First-principles data

Within HSE06+SOC, electrons in LaTiTaO6 (lanthanum titanium tantalum oxide) [C2] (remark: The electrons are so heavy that they may hop rather than move in bands, which the calculation assumes) is found to have a Seebeck coefficient at 900 K (doping 1e+18 per cm³) of -836 μV/K, a Seebeck coefficient at 900 K (doping 1e+19 per cm³) of -638 μV/K, a Seebeck coefficient at 900 K (doping 1e+20 per cm³) of -439 μV/K and a Seebeck coefficient at 900 K (doping 1e+21 per cm³) of -242 μV/K.

Holes in orthorhombic strontium stannate [Pnma] was studied in r2SCAN+SOC, where its Seebeck coefficient at 900 K (doping 1e+18 per cm³) equals 821 μV/K, its Seebeck coefficient at 900 K (doping 1e+19 per cm³) equals 623 μV/K, its Seebeck coefficient at 900 K (doping 1e+20 per cm³) equals 425 μV/K and its Seebeck coefficient at 900 K (doping 1e+21 per cm³) equals 231 μV/K.

Electrons in ordered Ga0.25Al0.75N [Pm] was studied in HSE06+SOC, where its Seebeck coefficient at 900 K (doping 1e+18 per cm³) equals -477 μV/K, its Seebeck coefficient at 900 K (doping 1e+19 per cm³) equals -283 μV/K and its Seebeck coefficient at 900 K (doping 1e+20 per cm³) equals -114 μV/K.

Within r2SCAN+SOC, electrons in HoWO4Cl [C2/m] is found to have a Seebeck coefficient at 900 K (doping 1e+18 per cm³) of -677 μV/K, a Seebeck coefficient at 900 K (doping 1e+19 per cm³) of -479 μV/K, a Seebeck coefficient at 900 K (doping 1e+20 per cm³) of -284 μV/K and a Seebeck coefficient at 900 K (doping 1e+21 per cm³) of -110 μV/K.

Electrons in potassium calcium carbonate fluoride (KCa(CO3)F) [P-6m2] was studied in HSE06+SOC, where its Seebeck coefficient at 900 K (doping 1e+18 per cm³) equals -572 μV/K, its Seebeck coefficient at 900 K (doping 1e+19 per cm³) equals -375 μV/K and its Seebeck coefficient at 900 K (doping 1e+20 per cm³) equals -187 μV/K.

Holes in CdIn2GeN4 [I-42m] was studied in r2SCAN+SOC (remark: The undoped crystal's own electrons and holes change the coefficient by 10 μV/K or more up to 10¹⁹ per cm³ at 600 K and up to 10²⁰ at 900 K, and the second set's often at heavier doping and lower temperature too. Those values, of which some even have their sign reversed, hang on the gap, and on giving electrons and holes the same relaxation time. r2SCAN usually makes a gap too narrow. HSE06 gives these bands a gap of 1.16 eV), where its Seebeck coefficient at 900 K (doping 1e+18 per cm³) equals -173 μV/K, its Seebeck coefficient at 900 K (doping 1e+19 per cm³) equals 64 μV/K, its Seebeck coefficient at 900 K (doping 1e+20 per cm³) equals 412 μV/K and its Seebeck coefficient at 900 K (doping 1e+21 per cm³) equals 234 μV/K.

Holes in MgPdPt2O6 (magnesium palladium platinum oxide) [Cmmm] was studied in r2SCAN+SOC (remark: The undoped crystal's own electrons and holes change the coefficient by 10 μV/K or more up to 10¹⁹ per cm³ at 900 K, and the second set's often at heavier doping and lower temperature too. Those values hang on the gap, and on giving electrons and holes the same relaxation time. r2SCAN usually makes a gap too narrow. HSE06 gives these bands a gap of 2.18 eV), where its Seebeck coefficient at 900 K (doping 1e+18 per cm³) equals 390 μV/K, its Seebeck coefficient at 900 K (doping 1e+19 per cm³) equals 537 μV/K, its Seebeck coefficient at 900 K (doping 1e+20 per cm³) equals 356 μV/K and its Seebeck coefficient at 900 K (doping 1e+21 per cm³) equals 152 μV/K.

Within HSE06+SOC, electrons in ordered Hg0.5Cd0.5O [C2/m] is found to have a Seebeck coefficient at 900 K (doping 1e+18 per cm³) of -517 μV/K, a Seebeck coefficient at 900 K (doping 1e+19 per cm³) of -321 μV/K and a Seebeck coefficient at 900 K (doping 1e+20 per cm³) of -142 μV/K.

Within r2SCAN+SOC, holes in SrSn(PO4)2 [C2/c] is found to have a Seebeck coefficient at 900 K (doping 1e+18 per cm³) of 782 μV/K, a Seebeck coefficient at 900 K (doping 1e+19 per cm³) of 584 μV/K, a Seebeck coefficient at 900 K (doping 1e+20 per cm³) of 386 μV/K and a Seebeck coefficient at 900 K (doping 1e+21 per cm³) of 196 μV/K.

Within HSE06+SOC, electrons in layered perovskite Li2SrTa2O7 [I4/mmm] is found to have a Seebeck coefficient at 900 K (doping 1e+18 per cm³) of -611 μV/K, a Seebeck coefficient at 900 K (doping 1e+19 per cm³) of -413 μV/K, a Seebeck coefficient at 900 K (doping 1e+20 per cm³) of -221 μV/K and a Seebeck coefficient at 900 K (doping 1e+21 per cm³) of -61 μV/K.

Holes in Nd2O2(O2) [C2/m] was studied in r2SCAN+SOC, where its Seebeck coefficient at 900 K (doping 1e+18 per cm³) equals 847 μV/K, its Seebeck coefficient at 900 K (doping 1e+19 per cm³) equals 649 μV/K, its Seebeck coefficient at 900 K (doping 1e+20 per cm³) equals 451 μV/K and its Seebeck coefficient at 900 K (doping 1e+21 per cm³) equals 256 μV/K.

Within r2SCAN+SOC, holes in NaBeAs (sodium beryllium arsenide) [P63/mmc] is found to have a Seebeck coefficient at 900 K (doping 1e+18 per cm³) of 654 μV/K, a Seebeck coefficient at 900 K (doping 1e+19 per cm³) of 457 μV/K, a Seebeck coefficient at 900 K (doping 1e+20 per cm³) of 269 μV/K and a Seebeck coefficient at 900 K (doping 1e+21 per cm³) of 120 μV/K.